the gas-phase ion-pair formation e⁻ + AlH2(NMe2) → AlH2⁺ + NMe2⁻ + e⁻; PBE0-D3(BJ)//ωB97X-D3(BJ) (remark: not checked against measurements); thermochemical threshold E_th(0 K) 10.66 eV
zincblende GaP, substitutional O impurity at the P site (O_P), charge 0, spin 1/2, about C3v symmetry, nucleus: P with 4 Ga at 2.36 Å, 5.95 Å from the atom with the most spin, mean of 3 alike; PBEsol on HSE06 geometries (remark: the isotropic part lacks core polarization; in a test radical the isotropic part was over 25% off the all-electron value); ³¹P Fermi contact hyperfine constant 54.1 MHz; anisotropic part of the ³¹P hyperfine tensor, (A∥ − a_iso)/2 4.87 MHz
gas-phase reaction SiH2(NEt2)2 + H2O → SiH(NEt2)2(OH) + H2; PBE0-D3(BJ) (remark: not checked against measurements; the barrier from the reactants' complex may be much higher); Δ‡H (one step, 298 K, from separated reactants) 107.7 kJ mol⁻¹; single-step activation entropy from isolated reactants at T = 298 K, p = 1 bar -168 J/(mol K)
rock-salt LuBi in Fm-3m, r2SCAN structure; DFT (r2SCAN) (remark: without dispersion, so weakly bound layers or chains may lie too far apart); ⟨v_F⟩ 7.27 ×10⁵ m/s
amorphous InGaZnO4 of low density (5.24 g/cm³), O atom (neighbours Zn at 1.91 Å (which has 4 O), Zn at 1.97 Å (4 O), In at 2.11 Å (6 O)), defect-free, quenched sample 3, 1 eV broadening, energy scale calibrated to ZnO's measured peak; r²SCAN with a full core hole (remark: such values missed their lab check; a learned potential made the glass); oxygen K-edge XAS onset (0.25 Mb cross-section threshold) 531.57 eV; O K-edge XAS centroid (528–548 eV) 538.40 eV; oxygen K-edge absorption peak energy (1st of 2 peaks) 533.4 eV; energy of the 2nd of 2 peaks in the O K-edge XANES 538.2 eV
Zr + Rh system (two neutral atoms in free space), energies in the center-of-mass system, collision at zero impact parameter, lowest state found; scalar-relativistic MP2 (remark: not checked against measurements; far from CCSD(T), as second order isn't enough); closest-approach distance at 1 eV 1.579 Å; closest-approach distance at 3 eV 1.546 Å; closest-approach distance at 10 eV 1.460 Å; closest-approach distance at 30 eV 1.320 Å
cubic C in Fd-3m, C vacancy (V_C), total magnetic moment 1 μB for q = +1 and 0 μB for q = 0; r²SCAN + one-dimensional multiphonon theory with HSE06 coupling (remark: the spin is unsure; may be a broken-symmetry spin state; other routes probably dominate; such values missed their lab check badly, and real capture can be far faster); σ_p (direct multiphonon, 300 K, q = 0) 1.8e-16 cm²
AlN (10-10) surface, bare before adsorption, with 4.3 × 10¹⁴ F atoms/cm² adsorbed, simulation cell with a 0.93 nm² cross-section parallel to the surface; HSE06//r²SCAN+rVV10 (remark: a rebuilt layer, which a real surface needn't reach); valence-band maximum (VBM) of the upper half-slab on the absolute vacuum scale -5.94 eV; CBM of the slab's upper half vs. vacuum -3.63 eV
formation of NbCl4 and HCl from NbCl5 and a free H atom via gas-phase abstraction; ωB97X-D3(BJ); activation entropy at 298 K and 1 bar relative to the separated reactants on the doublet surface -80.0 J/(mol K); zero-point energy of the doublet transition state relative to the separated reactants 3.2 kJ mol⁻¹
loss of one H atom from adsorbed AlH(CH3) to the surface, forming Al(CH3)* and H*, on Al-terminated Al3Ti(110); optB88-vdW//rev-vdW-DF2 (remark: the same calculation in rev-vdW-DF2 missed its lab check); activation energy from the adsorbed reactant 0.35 eV
amorphous Si3N4 with 4.3 NH2 and 4.3 NH per 100 Å² of surface, reaction N-H* + Zr(NMe2)4 → N-Zr(NMe2)3* + HNMe2 (Zr(NMe2)4 = tetrakis(dimethylamido)zirconium), A = 1.16 nm², P = 10 Pa; transition-state theory on ωB97M-V//r²SCAN+rVV10 (remark: r2SCAN+rVV10 missed its lab check on sticking probabilities; crowded by its periodic images; includes a surface proton's move; its edge-sharing tetrahedra may be unusually reactive; one patch of a glass that a learned potential made; the slab has a lower form); log10 of the rate constant of the reverse reaction in s⁻¹ at 250 °C 12.3
substrate-free 1L h-BN with one adsorbed Pd atom; hybrid DFT (HSE06) (remark: the conduction band edge is a weakly bound state; such values missed their lab check); (+/0) donor level below the conduction band 5.34 eV; (0/-) acceptor level below the conduction band 0.47 eV